DFT results

compound; theory; electron barrier from the first layer into the second [eV]; hole barrier from the first layer into the second [eV]; calculated first layer's gap [eV]; calculated second layer's gap [eV]
interface of Hg₀.₆₈₇₅Zn₀.₃₁₂₅S with Hg₀.₀₆₂₅Mg₀.₉₃₇₅S, strained to GaAs (110); HSE06+SOC; 1.50; 1.23; 1.06; 3.79